Simulation summary

Q: What does r²SCAN give for an O atom (bonded to 4 In at 2.10 to 2.29 Å) in amorphous In-Zn-O with In:Zn = 5:1 (quenched sample no. 1, free of defects) (remark: such values missed their lab check; a learned potential made the glass)?
A: The quadrupole coupling C_Q of ¹⁷O is -2.01 MHz and the field-gradient asymmetry η is 0.36.

Task: estimate the HSE06 on r²SCAN geometries result for an O atom (bonded to 1 In, 2 Ga and 1 Zn; 3.17 Å from the defect) at interstitial H (charge +1; as a hydroxyl; nearest metals Ga at 2.3 Å, Zn at 2.5 Å, In at 2.7 Å, Ga at 2.7 Å and Zn at 2.8 Å) in non-crystalline In–Ga–Zn oxide with [In]:[Ga]:[Zn] = 2:1:1 (remark: such values missed their lab check; a learned potential made the glass).
Answer: quadrupole coupling C_Q of ¹⁷O 2.97 MHz

Q: What does LAK on r²SCAN geometries give for an O atom (neighbours Ga at 1.91 Å (which has 5 O), Ga at 1.92 Å (5 O), Zn at 2.02 Å (5 O); 2.94 Å from the defect) at an O vacancy (charge 0; the missing O was bonded to 2 Ga and 2 Zn; nearest metals Ga at 1.5 Å, Ga at 1.7 Å, Zn at 2.5 Å, Zn at 2.6 Å and Ga at 3.3 Å) in amorphous Ga-Zn-O with Ga:Zn = 5:1 (remark: such values missed their lab check; a learned potential made the glass)?
A: The quadrupole coupling C_Q of ¹⁷O is -2.14 MHz and the field-gradient asymmetry η is 0.26.

Task: estimate the LAK on r²SCAN geometries result for an O atom (bonded to 1 In, 1 Ga and 1 Zn; 3.67 Å from the defect) at an O vacancy (charge 0; the missing O was bonded to 1 In, 1 Ga and 1 Zn; nearest metals Ga at 1.4 Å, Zn at 1.6 Å, In at 2.4 Å, Ga at 3.1 Å and In at 3.4 Å) in non-crystalline In–Ga–Zn oxide with [In]:[Ga]:[Zn] = 1:3:2 (remark: such values missed their lab check; a learned potential made the glass).
Answer: quadrupole coupling C_Q of ¹⁷O 4.68 MHz

Q: What does r²SCAN give for an O atom (bonded to 3 In and 1 Zn at 1.94 to 2.34 Å) in InGaZnO4 (amorphous) (quenched sample no. 7, free of defects) (remark: such values missed their lab check; a learned potential made the glass; the sign means little, as η is near 1)?
A: The quadrupole coupling C_Q of ¹⁷O is -2.50 MHz and the field-gradient asymmetry η is 0.95.

Q: What does r²SCAN with semicore states give for an O atom (bonded to 2 Ga at 1.80 to 1.82 Å) in amorphous In-Ga oxide (In:Ga = 1:2) (defect-free, quenched sample 2) (remark: such values missed their lab check; a learned potential made the glass)?
A: The quadrupole coupling C_Q of ¹⁷O is -5.36 MHz.

Q: What does LAK on r²SCAN geometries give for an O atom (bonded to 4 In at 2.11 to 2.24 Å) in In2O3 (amorphous) (quenched sample no. 2, free of defects) (remark: such values missed their lab check; a learned potential made the glass)?
A: The quadrupole coupling C_Q of ¹⁷O is 2.28 MHz.

Task: estimate the LAK on r²SCAN geometries result for an O atom (bonded to 1 In and 2 Ga; 2.40 Å from the defect) at an O vacancy holding two H (charge 0; as two H on metals; the missing O was bonded to 2 In, 1 Ga and 1 Zn; nearest metals In at 1.8 Å, Ga at 2.1 Å, Zn at 2.4 Å, In at 2.4 Å and In at 3.4 Å) in amorphous In-Ga-Zn oxide (In:Ga:Zn = 2:3:1) (remark: such values missed their lab check; a learned potential made the glass).
Answer: quadrupole coupling C_Q of ¹⁷O 4.54 MHz

Q: What does r²SCAN give for an O atom (bonded to 1 In and 3 Zn; 3.07 Å from the defect) at interstitial H (charge -1; as a hydroxyl; nearest metals Zn at 2.3 Å, Zn at 2.4 Å, In at 2.5 Å, Ga at 2.6 Å and Ga at 2.8 Å) in non-crystalline In–Ga–Zn oxide with [In]:[Ga]:[Zn] = 1:1:2 (remark: such values missed their lab check; a learned potential made the glass; it may ionize in a larger cell; metals trap two of the electrons, and in HSE06 such forms are almost never as stable as charge +1)?
A: The quadrupole coupling C_Q of ¹⁷O is 1.94 MHz and the field-gradient asymmetry η is 0.41.

Task: estimate the r²SCAN result for an O atom (bonded to 2 In and 1 Ga; 2.92 Å from the defect) at interstitial H (charge -1; as a hydroxyl; nearest metals Zn at 2.3 Å, Ga at 2.5 Å, In at 2.5 Å, Zn at 2.7 Å and Ga at 2.8 Å) in non-crystalline In–Ga–Zn oxide with [In]:[Ga]:[Zn] = 4:1:1 (remark: such values missed their lab check; a learned potential made the glass; it may ionize in a larger cell; metals trap two of the electrons, and in HSE06 such forms are almost never as stable as charge +1).
Answer: quadrupole coupling C_Q of ¹⁷O 4.63 MHz and field-gradient asymmetry η 0.57

Task: estimate the r²SCAN result for an O atom (bonded to 2 Ga and 1 Zn; to 1 In, 2 Ga and 1 Zn without the defect; 3.90 Å from the defect) at interstitial H (charge -1; as a hydroxyl; nearest metals Ga at 2.3 Å, In at 2.5 Å, Ga at 2.6 Å, In at 2.8 Å and Ga at 2.9 Å) in non-crystalline In–Ga–Zn oxide with [In]:[Ga]:[Zn] = 1:2:1 (remark: such values missed their lab check; a learned potential made the glass; it may ionize in a larger cell; metals trap two of the electrons, and in HSE06 such forms are almost never as stable as charge +1; includes a lasting rearrangement of the glass).
Answer: quadrupole coupling C_Q of ¹⁷O -3.58 MHz and field-gradient asymmetry η 0.69

Task: estimate the r²SCAN result for an O atom (bonded to 3 In and 1 Ga; 3.59 Å from the defect) at interstitial H (charge -1; as a hydroxyl; nearest metals Ga at 2.4 Å, Zn at 2.6 Å, In at 2.7 Å, Ga at 2.8 Å and In at 2.9 Å) in non-crystalline In–Ga–Zn oxide with [In]:[Ga]:[Zn] = 3:2:1 (remark: such values missed their lab check; a learned potential made the glass; it may ionize in a larger cell; metals trap two of the electrons, and in HSE06 such forms are almost never as stable as charge +1).
Answer: quadrupole coupling C_Q of ¹⁷O -2.31 MHz and field-gradient asymmetry η 0.30